With RPBE on r²SCAN+rVV10 geometries, we obtain for a shorted capacitor of tetragonal (P4mm) KNbO3 (001) between Ir(001) electrodes (17 cation planes thick, ending in NbO2, fcc Ir strained to fit the film, abrupt single-domain model) (remark: the same calculation in r2SCAN+rVV10 missed its lab check; sensitive to the k-mesh; carriers spilled into the film in r2SCAN+rVV10, so barriers and fields reflect a pinned band edge, not the interface; includes any change in the interface's bonding) a change in electron Schottky barrier height on polarization reversal (P away from minus toward the electrode) of 0.67 eV.
Calculations on an O vacancy near the interface, SiO2 on Si3N4 (1.5 Å into the amorphous SiO2 from interface 1, at a site bonded to 2 Si) with HSE06 (remark: one site in one model; the carrier is trapped on other atoms nearby; this method missed its lab check) yield a Fermi contact coupling of 14N at the atom carrying the most spin, charge state +1 of 14.3 MHz.